* Mg2OsH6 (space group Fm-3m, No. 225): HSE06@PBE theoretical electronic band gap 4.6 eV
* La2NiIn5Ga5 (space group I-4m2, No. 119), +1.6% biaxial strain in the (001) plane: optB86b-vdW theoretical electronic band gap 0.0 eV
* SrCaSn2O6 (space group Fm-3m, No. 225): GGA-PBE theoretical electronic band gap 1.2 eV
* CaMgS2 (space group R-3m, No. 166): PW91 theoretical electronic band gap 2.8 eV